[r2SCAN+rVV10] Ni2Sb2Se5 (P21/m): mean atomic volume = 21.5 Å^3/atom
[r2SCAN] monoclinic Sr2Bi2NiMnGe2O12 (Cc, No. 9), (11-1) surface: surface energy per unit area = 1.12 J/m^2
[r2SCAN] tetragonal Ti3Ni4Bi4 (I-42m, No. 121): ΔH_f = -0.31 eV per atom
[r2SCAN] orthorhombic Pd3Pb2As (Cmc21, No. 36): magnetic moment per atom = 0.00 Bohr magnetons per atom
[HSE06] triclinic Sc3WO6 (P-1, No. 2): magnetic moment per atom = 0.00 Bohr magnetons per atom
[r2SCAN+D4] trigonal Y2Sb6Si2B9N9Te6 (P3, No. 143): mean atomic volume = 22.2 Å^3/atom
[r2SCAN+rVV10] monoclinic Pd3SnO5 (P2/m, No. 10): ρ_calc = 7.79 g cm⁻³, energy relative to the most stable decomposition products = 62 meV atom⁻¹, cohesive energy (E_coh) = 4.45 eV per atom, Fermi-level density of states = 0.12 per eV per atom
[r2SCAN] cubic Sc16NiGa6Al9 (Fm-3m, No. 225): maximum local magnetic moment = 0.79 μ_B, net magnetization = 0.00 T, magnitude of the spin polarisation of the Fermi-level density of states = 0.00 %, FM stabilisation energy against the most favourable competing order = -36 meV per magnetic atom